Computed values

LAK gives ordered SrHf0.5Zr0.25Ti0.25O3 in P4/m (remark: doubtful: it includes the strain energy of another functional's geometry) an energy relative to the composition-weighted average of Sr2HfZrO6 and Sr2HfTiO6 in their P4/mbm forms of 4.772 meV atom⁻¹.